{"compound": "*SiH₃F → *SiH₃ + *F over Ir(211)", "method": "RPBE//rev-vdW-DF2", "remark": "the path may rise further; it probably has a faster way to split; only an estimate, as no saddle converged; a reactant or product has no intact minimum; further bonds break past the saddle", "transition-state energy referenced to the vapour-phase reactant [eV]": 0.45}